Formula  Symmetry  System  Theory  Remark  Result
monoclinic HfO2  P21/c  interstitial H, charge -1, atom: Hf with 1 H at 1.99 Å and 7 O at 2.05 to 2.31 Å, 2.0 Å from the defect  PBEsol ΔSCF on r2SCAN geometries  such values missed their lab check, which had only other elements; the frozen core may make Hf's shifts 10 to 20% too large  core-level Hf 4f binding-energy shift (relative to the perfect crystal) -0.51 eV
amorphous SiO₂ with a monoclinic HfO₂(001) overlayer  -  Hf atom (bonded to 6 O at 1.88 to 2.73 Å; 2.6 Å from the defect's centre; 0.7 Å into the monoclinic HfO2 from the interface) at an O vacancy (charge +2; 2.6 Å into the monoclinic HfO2 from the interface) in a stack  PBEsol ΔSCF on HSE06 geometries  atoms' shifts narrowly missed their lab check; one small model of the interface; the frozen core made Hf's shifts 21% too large in test molecules  core-level Hf 4f binding-energy shift (relative to the same atom without the defect) 0.61 eV; initial-state part of the Hf 4f shift (relative to the same atom without the defect) 0.55 eV; final-state (screening) part of the Hf 4f shift (relative to the same atom without the defect) 0.06 eV